Crystal & Symmetry & Case & Method & Density [g/cm^3] & Average nearest-neighbor distance [Å] & a [Å] & Cell length b [Å] & c [Å] & Conventional unit cell angle β [deg] \\
\hline
Ga6MgZr & C2/m & atomic ordering with C2/m symmetry & DFT-r2SCAN & 6.426 & 2.840 & 11.72 & 8.258 & 9.024 & 108.6 \\